First-principles data

formula & case & functional & remark & A$_{iso}$(⁸⁹Y) [MHz] & A$_{dip}$(⁸⁹Y) (A∥ = A$_{iso}$ + 2A_dip) [MHz] \\
\hline
cubic yttria & bismuth dopant on an yttrium site, charge -1, spin 1/2, on the Y site with 6 O at a mean 2.28 Å, about C3 symmetry, nucleus: Y with 6 O at 2.24 to 2.34 Å, 3.74 Å from the atom with the most spin, mean of 3 alike & HSE & this charge is never the stable one; the isotropic part lacks core polarization & -0.76 & -0.60 \\